Formula & Symmetry & System & Functional & Remark & Result \\
\hline
carbon in-diffusion at Mo(100) & - & 1.3 C atoms/nm², from its most stable site up to 2.15 Å deep to that 2.15 to 4.3 Å deep & RPBE + harmonic transition-state theory on rescaled rev-vdW-DF2 geometries and vibrations & the same calculation in rev-vdW-DF2 missed its lab check & log10 of the rate constant in s⁻¹ (200 °C) -7.8; log10 of the rate constant in s⁻¹ (300 °C) -4.1; log10 of the rate constant in s⁻¹ (400 °C) -1.6 \\
alpha-Al2O3 & - & substitutional Hf impurity at the Al site complexed with a substitutional Hf impurity at the Al site (Hf_Al–Hf_Al), charge -1, spin 1/2, about Ci symmetry, nucleus: O with 3 Al at 1.83 to 2.11 Å and 1 Hf at 2.13 Å, 2.13 Å from the atom with the most spin, mean of 2 alike & HSE06 & - & net p spin on the atom (in its PAW sphere) 0.013 electrons \\
Ni(CH2CHCH2)2(ads) → Ni(CH2CHCH2)(ads) + CH2CHCH2(ads) on NiAl(110) (Al/Ni termination, Al precoverage 12.8 nm⁻²) & - & 0.94 nm² cell & rev-vdW-DF2 & the surface itself rearranges & Ni-C distance in the transition state (breaking bond) 3.45 Å; magnitude of the transition state's imaginary frequency (rigid slab) 48 cm-1; net Bader charge on the adsorbate in the transition state -2.97 e \\
zinc-blende InP & F-43m, No. 216 & substitutional Ce impurity at the In site (Ce_In), with the pure elements as reservoirs & HSE06 & a hybrid suits this metal reservoir poorly; not checked against measurements & formation energy with Fermi level in mid gap -1.64 eV; most stable charge with Fermi level in mid gap 0.00 e; formation energy with Fermi level at valence band top (charge 0) -1.64 eV \\
aqueous [In(H2PO4)3(H2O)3] & - & octahedral, singlet, ligand bound by 3 phosphoryl O, protonated at phosphoryl O ×6; ligand, in any protonation state: phosphate & B3LYP-D4/C-PCM with no outer waters & - & O-H bond length of the most positive H 0.974 Å; zero-point energy 503.5 kJ/mol; coordination number of In 6 \\
TiSi & Pnma, No. 62 & vacancy-assisted In migration, on Si's site, paired with a vacancy of Si, axes b < c < a, rich limits set by the pure elements or spontaneous vacancies, ignoring other compounds & optB86b-vdW on r2SCAN geometries & the same calculation in r2SCAN missed its lab check; diffusion in real samples may be far faster & activation energy of diffusion with equilibrium vacancies (Ti-rich) 4.11 eV; activation energy of diffusion with equilibrium vacancies (Si-rich) 5.65 eV \\
bare Au(111) & - & ordered monolayer of the alcohol C4H10O (R-OH → RO* + ½ H2, R = butyl), 4.58 molecules per nm², 1 per cell & optB88-vdW on rev-vdW-DF2 geometries & not checked against measurements; noisy by about 0.05 eV; without the herringbone reconstruction & work function of the uncoated surface 5.46 eV \\
a-Al2O3/a-SiO2 stack & - & O atom (bonded to 4 Al at 1.82 to 1.99 Å; 4.8 Å from the defect's centre; 1.6 Å into the amorphous Al2O3 from the interface) at an O vacancy with added 2 F (charge 0; 1.8 Å into the amorphous Al2O3 from the interface) in a stack & r2SCAN ΔSCF on HSE06 geometries & atoms' shifts narrowly missed their lab check; one small model of the interface; includes a wider rearrangement of the stack & core-level O 1s binding-energy shift (relative to the same atom without the defect) 0.44 eV \\